- VW2N3 in Cm, monoclinic, lattice fixed to that of TaW2N3: HSE06 electronic density of states near the Fermi level (within about 0.2 eV) 0.485 states/eV per atom
- ZrV3C4 in Pm-3m, cubic, lattice fixed to that of ZrTa3C4: HISS+SOC electronic density of states near the Fermi level (within about 0.2 eV) 0.376 states/eV per atom
- CsIn2 in Imma, orthorhombic: TASK electronic density of states near the Fermi level (within about 0.2 eV) 0.692 states/eV per atom
- CaPtSi2 in P63/mmc: HSE06 electronic density of states near the Fermi level (within about 0.2 eV) 0.323 states/eV per atom
- HfTaSe2Te2 in P-3m1: rVV10 electronic density of states near the Fermi level (within about 0.2 eV) 0.487 states/eV per atom, Hill shear modulus 23.28 GPa, E_Hill 57.36 GPa, elastic stiffness constant C11 100.2 GPa, elastic stiffness constant C12 22.04 GPa, elastic stiffness constant C13 13.40 GPa
- TaTi3CN in Imm2, orthorhombic: r2SCAN electronic density of states near the Fermi level (within about 0.2 eV) 0.414 states/eV per atom, ħω_p (directional average) 3.007 eV, bulk resistivity × MFP, directional mean 18.77 10⁻¹⁶ Ω m²
- Sc2Se in P4/nmm, on the lattice of Sc2S: HSE03 electronic density of states near the Fermi level (within about 0.2 eV) 0.541 states/eV per atom
- BaSr3Zn2 in P4mm: optB88-vdW electronic density of states near the Fermi level (within about 0.2 eV) 0.846 states/eV per atom
- Au2ZnGa2 in P-3m1, trigonal, lattice fixed to that of Pt2ZnGa2: HSE12s electronic density of states near the Fermi level (within about 0.2 eV) 0.162 states/eV per atom
- MgSc2Ga in P4/mmm: r2SCAN electronic density of states near the Fermi level (within about 0.2 eV) 0.815 states/eV per atom, mean Fermi velocity ⟨vF⟩ 2.982 10⁵ m/s, ħω_p (directional average) 3.613 eV, intraband plasma frequency ωp (E ∥ ab) 3.544 eV, bulk resistivity × MFP, directional mean 14.73 10⁻¹⁶ Ω m², resistivity–mean free path product in the basal plane 16.98 10⁻¹⁶ Ω m²
- RuNi2Ga3 in P4/mmm, tetragonal: AM05 electronic density of states near the Fermi level (within about 0.2 eV) 0.402 states/eV per atom
- Ta3Ti3Ge2Si in P-62m, hexagonal: r2SCAN electronic density of states near the Fermi level (within about 0.2 eV) 0.746 states/eV per atom